Calculated properties

compound  space group  system  method  remark  result
monoclinic NbRb2CsSe3Te  Cm  -  DFT (LDA)  doubtful: the cell and its end members may not have kept one structure  enthalpy of mixing ΔH_mix from the R3m end members Rb3NbSe3Te and Cs3NbSe3Te 1.050 meV per atom
columbite TiO2  -  -1% biaxial strain in the (001) plane  MACE-MPA-0 (machine-learned potential)  -  E_strain 2.041 meV per atom; mean in-plane stress σ∥ (positive = tensile) -3.147 GPa
CuPt7Ge2  Cm  -  DFT-r2SCAN  -  computed bandgap energy 0.00 eV
cubic NiSi2  Fm-3m  +6.75% shear strain between [110] and [001]  DFT-HSE06  -  density of states within about 0.2 eV of the Fermi energy 0.247 states/eV per atom; mean Fermi speed 7.255 10⁵ m/s; E_strain 15.06 meV per atom; shear stress component 6.091 GPa
Ca2TaN3  C2/c  -  PET-OMat-S+D3(BJ) (machine-learned potential)  -  Hill-averaged shear modulus GH 52.89 GPa; VRH-averaged elastic modulus E 139.2 GPa; ν (Hill average) 0.316; vL (polycrystal) 5.963 km/s; vt (polycrystal) 3.095 km/s; Debye temperature from elastic constants 416.4 K
Ba2LaNbO6  C2/m  +2% uniaxial strain along [100]  DFT-HSE06  -  computed direct gap Eg,dir 4.670 eV; E_strain 3.072 meV per atom; stress along the uniaxial loading direction (positive for tension) 3.025 GPa
cubic Fe4MoSc  F-43m  -  DFT-r2SCAN  doubtful  lowest zone-center optical phonon frequency (negative if imaginary) 100.1 cm-1
triclinic WTaV2Ge8  P-1  -  r2SCAN+SOC  -  cell volume per atom 15.0 Å³ per atom
RbMgBiCl6  P312  -  DFT-PBEsol  -  Hill-averaged shear modulus GH 5.96 GPa; VRH-averaged elastic modulus E 15.79 GPa; elastic stiffness c11 31.36 GPa; elastic stiffness c12 17.59 GPa; elastic stiffness c13 10.46 GPa
Ag2ZrCl6  R-3  -  HSE06+D3(BJ)  -  cell volume per atom 23.9 Å³ per atom
tetragonal Ti3B2  P4/mbm  -  PET-OMat-S (machine-learned potential)  -  cell volume per atom 11.8 Å³ per atom
tetragonal Sn2CdBeP4  I-4  -  PET-OMat-S (machine-learned potential)  -  bulk modulus B 64 GPa